formula  system  method  remark  result
a 5-atom Ru cluster on TiN(111), with a full layer of NH in the places of the next N  lowest form found, unreacted with the surface  r2SCAN+rVV10  this method missed its lab check; a much lower form may have been missed; rests on an intact structure that is metastable against reacting with the surface; an idealized termination  binding energy per atom against isolated adatoms (positive if bound) 0.78 eV; energy to detach one atom as an isolated adatom 1.43 eV; energy per atom relative to the bulk metal 2.96 eV; binding energy per atom against free atoms (positive if bound) 3.71 eV; energy to split into adsorbed clusters of 3 and 2 atoms 3.41 eV
Cu_6 supported on Si(100)(2×1)-H, two H per dimer (one on each dimer atom)  lowest form found, unreacted with the surface  PBEsol  the same calculation in r2SCAN+rVV10 missed its lab check; an atom lies within the surface; includes the cost of raising sunken adatoms to the surface; rests on an intact structure that is metastable against reacting with the surface; the flat form isn't level  binding energy per atom against isolated adatoms (positive if bound) 0.49 eV; energy to detach one atom as an isolated adatom 0.87 eV